Simulation summary

* (100) MnP-type nickel monogermanide surface, 5.2 Å thin film: DFT (LDA) mean density of states in a window of roughly ±0.2 eV centred on EF 0.521 states/eV per atom
* titanium disilicide, (001) film, slab thickness of about 8 Å: DFT-PBE mean density of states in a window of roughly ±0.2 eV centred on EF 0.770 states/eV per atom
* MgAg (space group Pm-3m): revPBE mean density of states in a window of roughly ±0.2 eV centred on EF 0.292 states/eV per atom, Fermi velocity averaged over the Fermi surface 12.69 10⁵ m/s
* (010) AuLa surface (space group #63), 22.7 Å thin film: revPBE mean density of states in a window of roughly ±0.2 eV centred on EF 0.948 states/eV per atom
* IrRu (space group #123): DFT-PBEsol mean density of states in a window of roughly ±0.2 eV centred on EF 0.884 states/eV per atom, Fermi velocity averaged over the Fermi surface 6.942 10⁵ m/s
* GaTi₂ (space group #194): DFT-PBEsol mean density of states in a window of roughly ±0.2 eV centred on EF 1.154 states/eV per atom
* (001) rock salt titanium(III) nitride surface (space group #225), 10.5 Å thin film: DFT-PBEsol mean density of states in a window of roughly ±0.2 eV centred on EF 0.414 states/eV per atom
* (010) In₂SbBi surface (space group #11), 7.2 Å thin film: DFT (LDA) (remark: doubtful: the cells may differ in a second way, such as a distortion that only some of them made, so their differences needn't come from the stated change) mean density of states in a window of roughly ±0.2 eV centred on EF 0.524 states/eV per atom
* (110) NiCo₂FeB₂ surface (space group #42), 7.2 Å thin film: DFT-PBEsol mean density of states in a window of roughly ±0.2 eV centred on EF 0.896 states/eV per atom, spin polarization near the Fermi level -53.39 %, maximum local spin moment 2.500 μB
* (010) NbTiO₄ surface (space group #65), 10.1 Å thin film: DFT-PBEsol mean density of states in a window of roughly ±0.2 eV centred on EF 0.569 states/eV per atom
* (110) ordered Nb₀.₅Ta₀.₅C surface (space group #123), 8.9 Å thin film: DFT-PBEsol mean density of states in a window of roughly ±0.2 eV centred on EF 0.423 states/eV per atom
* (10-10) InPtLa surface (space group #189), 6.6 Å thin film: DFT-r2SCAN mean density of states in a window of roughly ±0.2 eV centred on EF 0.777 states/eV per atom
* BC8 germanium: DFT (LDA) mean density of states in a window of roughly ±0.2 eV centred on EF 0.187 states/eV per atom
* (001) Mo₅Ti₂ surface (space group #12), 13.9 Å thin film: DFT-r2SCAN mean density of states in a window of roughly ±0.2 eV centred on EF 0.969 states/eV per atom
* (0001) hcp copper surface, 8.3 Å thin film: DFT (LDA) mean density of states in a window of roughly ±0.2 eV centred on EF 0.338 states/eV per atom
* vanadium diboride, (11-20) film, slab thickness of about 8 Å: DFT (LDA) mean density of states in a window of roughly ±0.2 eV centred on EF 0.363 states/eV per atom
* (001) SnNiAu surface (space group #139), 12.5 Å thin film: DFT-r2SCAN mean density of states in a window of roughly ±0.2 eV centred on EF 0.668 states/eV per atom
* titanium monoaluminide (space group #164): DFT (LDA) mean density of states in a window of roughly ±0.2 eV centred on EF 0.778 states/eV per atom, Fermi velocity averaged over the Fermi surface 3.626 10⁵ m/s
* (110) NbTiC₂ surface (space group #123), 6.6 Å thin film: DFT-PBE mean density of states in a window of roughly ±0.2 eV centred on EF 0.265 states/eV per atom
* (110) Sn₄Cu surface (space group #68), 8.3 Å thin film: r2SCAN+SOC (remark: doubtful) mean density of states in a window of roughly ±0.2 eV centred on EF 0.368 states/eV per atom
* fluorite-type CoSi2 (space group Fm-3m), (111) surface, 18.6 Å film: optB86b-vdW mean density of states in a window of roughly ±0.2 eV centred on EF 0.483 states/eV per atom
* WTaS₂Te₂ (space group #8), sheet, 2 layers thick: r2SCAN+rVV10 mean density of states in a window of roughly ±0.2 eV centred on EF 0.554 states/eV per atom
* (110) TiHf₂CN₂ surface (space group #139), 8.9 Å thin film: r2SCAN+SOC mean density of states in a window of roughly ±0.2 eV centred on EF 0.220 states/eV per atom
* (100) IrTaSi₂ surface (space group #31), 10.3 Å thin film: DFT-PBE mean density of states in a window of roughly ±0.2 eV centred on EF 0.448 states/eV per atom
* PtSeTe (space group P3m1), (11-20) surface, 7.8 Å film: rev-vdW-DF2 mean density of states in a window of roughly ±0.2 eV centred on EF 0.697 states/eV per atom
* TaSi (space group P63/mmc): DFT-PBEsol mean density of states in a window of roughly ±0.2 eV centred on EF 0.811 states/eV per atom
* TiNbSi2 (space group Immm): LDA (VWN) mean density of states in a window of roughly ±0.2 eV centred on EF 0.498 states/eV per atom, Fermi velocity averaged over the Fermi surface 5.216 10⁵ m/s
* (110) CsCl-type CdCa surface, 13.3 Å thin film: RPBE (remark: doubtful) mean density of states in a window of roughly ±0.2 eV centred on EF 0.613 states/eV per atom
* (100) NiPdSi₂ surface (space group #31), 10.1 Å thin film: DFT-PBE mean density of states in a window of roughly ±0.2 eV centred on EF 0.394 states/eV per atom
* α-gold monoselenide, sheet, 2 layers thick: PBE+D3(BJ) mean density of states in a window of roughly ±0.2 eV centred on EF 0.161 states/eV per atom
* Co (space group Fm-3m), (111) surface, 12.2 Å film: DFT (LDA) mean density of states in a window of roughly ±0.2 eV centred on EF 1.020 states/eV per atom, spin polarization near the Fermi level -67.98 %, maximum local spin moment 1.717 μB
* (001) D0a Ni₃Ta surface, 9.0 Å thin film: DFT-PBEsol mean density of states in a window of roughly ±0.2 eV centred on EF 0.610 states/eV per atom